Calculated properties

compound & space group & system & theory & remark & surface energy [J/m²] \\
\hline
TaAu2 & I4/mmm & (103) surface & r²SCAN & perhaps lowered by a distortion & 1.24 \\
Rh$_{2}$HfSn & P6$_{3}$/mmc & (10$\bar{1}$1) face & r²SCAN & - & 1.75 \\
ordered TiSe$_{1.5}$S$_{0.5}$ & R$\bar{3}$m & (10$\bar{1}$1) face & r²SCAN & - & 0.57 \\
KLuTe$_{2}$ & R$\bar{3}$m & (10$\bar{1}$4) face & r²SCAN & - & 0.30 \\
HgZnSi$_{2}$As$_{4}$ & I$\bar{4}$ & (100) face & r²SCAN & - & 0.64 \\
TaSbO$_{5}$ & P2$_{1}$/c & (010) face & r²SCAN & - & 1.22 \\
CaOsO$_{3}$ & Pnma & (121) face & r²SCAN & - & 1.40 \\
Sm$_{5}$Ag$_{2}$Sb & I4/mcm & (001) face & r²SCAN+rVV10 & - & 1.06 \\
VMnSi4 & P6422 & (0001) surface, no spin & r²SCAN & may be polar & 1.98 \\
CaWO$_{4}$ & I4$_{1}$/a & (101) face & r²SCAN & - & 0.70 \\
LaAl$_{3}$C$_{3}$ & Pnma & (001) face & r²SCAN & - & 1.27 \\
Mg$_{2}$MnNi$_{2}$Cu & Cmcm & (021) face & r²SCAN & - & 1.61 \\